SrMg11Ni (space group #2), neutral N at an interstitial site, 26-atom cell | r²SCAN | max. displacement of host atoms 0.176 Å
HfNb2P (space group Cmcm), Ti substituting for Hf, 1 in 6 | HSE | DOS within ~0.4 eV of EF 0.348 states/eV per atom
Zr3TaSe8 (space group #12), 2D slab, 2 layers | r²SCAN+D3(BJ)-ATM | vacuum work function 5.1 eV
SrO (10-11) (space group #194), 9.0 Å film | N12-SX | theoretical E_gap 3.0 eV [experimental value: bulk SrO (phase not stated): band gap 5.7 eV (indirect, approximate)]
RuBi2O6 (space group #12), Te replacing Bi (8-fold site), 1 in 8 | GGA-PBEsol | DOS within ~0.4 eV of EF 0.345 states/eV per atom
ordered Cd0.75Zn0.25S (11-20) (space group #160), 8.1 Å film | HISS | E_vac − E_CBM 3.8 eV
K2IrF6 (space group #164), neutral antisite Ir on the K sublattice, 27-atom cell | GGA-PBEsol | DOS within ~0.4 eV of EF 0.607 states/eV per atom | degree of spin polarisation around EF -19.44 % | net magnetic moment of the simulation cell (spin only) 0.997 Bohr magnetons | largest single-site spin moment (m_max) 0.188 Bohr magnetons
TaNi6Cu5 (001) (space group #10), 6.1 Å film | HSE (remark: doubtful) | DOS within ~0.2 eV of EF 0.384 states/eV per atom